Simulation summary

DD-RSH-CAM run on BiCa4Se2Cl in I4/mmm, #139 finished: computed lowest direct bandgap = 2.177 eV
PBEsol+D3(BJ) run on C6Al2Cl10N2S4 in P-1, #2 finished: computed lowest direct bandgap = 0.798 eV
HISS run on CSe2 in P42/mnm, #136, 1 GPa finished: computed lowest direct bandgap = 3.021 eV
GLLB-SC run on Pb2TiO4 in I4/mmm, on the lattice of Ca2TiO4 finished: computed lowest direct bandgap = 2.389 eV
r²SCAN run on Sn3Mg4GeAs8 in P1, #1, +2% uniaxial strain parallel to [001] finished: computed lowest direct bandgap = 1.013 eV
M06 run on InGa2B3N6 in P-62m, #189 finished: computed lowest direct bandgap = 2.804 eV
BLYP run on Ag2MgSiSeTe3 in Cm finished: computed lowest direct bandgap = 0.594 eV
M08-HX run on LiBSe2 in I-42d, #122 finished: computed lowest direct bandgap = 4.572 eV
GW (G0W0@PBE) run on Hg3ZnMg2O6 in C2/m, #12 finished: computed lowest direct bandgap = 2.934 eV
HSE06 run on CaSrTe4 in P4/nbm, #125 finished: computed lowest direct bandgap = 1.704 eV, median optical transition energy = 4.589 eV
HSE06 run on TiSnPb2O6 in Fm-3m, #225, +2.25% equibiaxial strain in (001) finished: computed lowest direct bandgap = 3.372 eV
r²SCAN run on ZnI2, sheet finished: computed lowest direct bandgap = 2.758 eV
evGW0@r²SCAN run on HP1-SiS2, sheared by +2.4% between the [010] and [100] axes finished: computed lowest direct bandgap = 5.403 eV
PBEsol run on Zn4Mg4S7Se in P3m1, #156, +1.5% equibiaxial strain in (10-10) finished: computed lowest direct bandgap = 1.712 eV
r²SCAN0 run on Mg2Sr3P4 in C2/m, #12 (remark: doubtful) finished: computed lowest direct bandgap = 1.393 eV
r²SCANh run on C2I4O2Pt2 in C2/c, #15, -0.75% equibiaxial strain in (001) finished: computed lowest direct bandgap = 2.500 eV
TPSS run on Cd4PbSe5 in R3m, #160, cell parameters taken from PbCd4S5 finished: computed lowest direct bandgap = 1.328 eV
revPBE0 run on La2Na2SbCl5 in I4/mmm, #139, 0.5 GPa finished: computed lowest direct bandgap = 1.103 eV
PBE0-1/3 run on GaCu2AsSe4 in I-4, #82 finished: computed lowest direct bandgap = 2.607 eV, median optical transition energy = 4.908 eV
HSE06 run on LiSb3O4Br2 in Amm2, #38, +2% (100) biaxial strain, out-of-plane dimension fixed finished: computed lowest direct bandgap = 3.353 eV, directional harmonic mean hole mass ⟨1/mh*⟩⁻¹ = 0.981 m₀, strain-induced change in total energy = 4.984 meV per atom, average in-plane stress (tensile positive) = 2.120 GPa
HSE06 run on PbZrN2 in R-3m finished: computed lowest direct bandgap = 1.762 eV
GW (G0W0@HSE06) run on C6H8Al2O4 in P-1 finished: computed lowest direct bandgap = 5.943 eV
HSE06@PBE run on Sn5Ge3O8 in P4mm, #99 finished: computed lowest direct bandgap = 2.069 eV
PBE0 run on BaO6Br2 in C2/c finished: computed lowest direct bandgap = 6.975 eV
HSE06 run on double perovskite TaLa2LiO6, sheared by +1.2% between the [100] and [010] axes finished: computed lowest direct bandgap = 5.671 eV, strain-induced change in total energy = 0.267 meV per atom, tangential stress = 0.551 GPa
HSE06 run on Li2CsAsO4 in I-42m, #121 finished: computed lowest direct bandgap = 5.333 eV
M06-2X run on GaZn2CuTe4 in I-42m, #121 finished: computed lowest direct bandgap = 4.406 eV
HSE06+D3 run on Sb4SeSTe4 in Pm, #6 finished: computed lowest direct bandgap = 0.513 eV, directional harmonic mean hole mass ⟨1/mh*⟩⁻¹ = 0.190 m₀
HSE06 run on Sn3STe2 in Cm finished: computed lowest direct bandgap = 0.365 eV, directional harmonic mean hole mass ⟨1/mh*⟩⁻¹ = 0.081 m₀
HSE06 run on RbIBr2 in R-3m, #166, +1.2% uniaxial strain parallel to [0001] finished: computed lowest direct bandgap = 3.228 eV, directional harmonic mean hole mass ⟨1/mh*⟩⁻¹ = 2.148 m₀, strain-induced change in total energy = 0.205 meV per atom, σ_uniaxial (tensile > 0) = 0.107 GPa
PBE0 run on C6H4BrNO3 in P21/c, #14 finished: computed lowest direct bandgap = 3.163 eV
CAM-B3LYP run on TeAsBr in P3m1, #156 finished: computed lowest direct bandgap = 3.712 eV